DFT-r2SCAN run on AuNb(PO4)2 in No. 12 (remark: has imaginary modes; without LO-TO splitting) finished: highest optical phonon frequency at Γ = 1235 cm⁻¹
DFT-r2SCAN run on Cu2GaAlSe4 in No. 121 (remark: without LO-TO splitting) finished: highest optical phonon frequency at Γ = 365 cm⁻¹